Simulation summary

VKCs2Br6 (Fm-3m, cubic) (ferromagnetic) was studied in DFT-r2SCAN (remark: doubtful: the average over energy may be far from the value at the Fermi level itself, and can even change the other way), where its electronic density of states near the Fermi level (within about 0.4 eV) equals 0.414 states/eV per atom.